Calculated properties

We ran DFT (r2SCAN) on Ti₃AlO in Pm3̄m and found that its energy of formation is -1.3 eV/atom.